Ge2 O8 Si1 Sn1 (P-1) was studied in DFT-PBE, where its density equals 5.840 g/cm³, its mean distance to the nearest neighbour equals 1.860 Å, its lattice constant a equals 4.526 Å, its lattice constant b equals 5.359 Å, its lattice constant c equals 5.362 Å and its mean distance from Si to its 6 nearest neighbours equals 1.833 Å.
Pb_Ga in Al1 Ga1 N1 P1 (P3m1) (substituted fraction x = 1/9) was studied in PET-OMat-S (machine-learned potential), where its substitution energy equals 2.99 eV.